Computed values

Task: estimate the harmonic transition-state theory on RPBE//rev-vdW-DF2 result for the reaction CHCHCHCHCHO* → CHCHCHCHCO* + H* on Pt(111).
Answer: log10 of the forward rate constant in s⁻¹ (200 °C) 7.5, log10 of the forward rate constant in s⁻¹ (300 °C) 8.4, log10 of the forward rate constant in s⁻¹ (400 °C) 9.0 and log10 of the backward rate constant in s⁻¹ (300 °C, per site at unit coverages) 4.3

Task: estimate the transition-state theory on HSE06-D3(BJ)//r²SCAN+rVV10 result for the reaction Ga(C2H5)2* → GaC2H5* + H* + C2H4(g) (β-hydride elimination; the group's β H atom goes to a surface Ga atom that is three or more bonds from its site) at two bonded surface atoms (Ga-H and As-Ga(C2H5)2) on otherwise clean GaAs(110) (1.35 nm² cell) (remark: not checked against measurements; the products lie above the transition state).
Answer: log10 of the rate constant of crossing the barrier in s⁻¹ (400 °C) 2.7, log10 of the rate constant of crossing the barrier in s⁻¹ (550 °C) 4.5 and log10 of the rate constant of crossing the barrier in s⁻¹ (700 °C) 5.8